{"compound": "a-TiO2", "system": "reaction Ti-O + H2 → Ti-H + H-O of one molecule with one Ti-O bond, at one 1.82 Å bond picked for a low product, with the attacked Ti bonded to 5 O, and the leaving O to 2 Ti at an angle of 146° to the bond, in the product", "method": "r²SCAN+rVV10", "remark": "a learned potential made the glass; other bonds change too; reducing the cations instead may be far more favourable; the attacked bond doesn't fully break", "distance of the departing oxygen atom from the attacked titanium atom [Å]": 2.03, "distance between the attacked Ti and the attacking H of the molecule [Å]": 1.84, "H(attacking)–H(transferred) distance [Å]": 3.20, "d(O_leaving–H_transferred) [Å]": 1.00}